First-principles data

r2SCAN+rVV10 gives the reaction Se-Se + CH3OH → Se-OCH3 + H-Se of one molecule with one Se-Se bond in amorphous GeSe2 (at one 2.34 Å bond picked as typical, with the attacked Se bonded to 1 Se and 1 Ge, and the leaving Se to 1 Se and 1 Ge at an angle of 98° to the bond, before the molecule comes) (remark: a learned potential made the glass) a Bader charge of the attacked Se of -0.23 e and a Bader charge of the leaving Se of -0.19 e.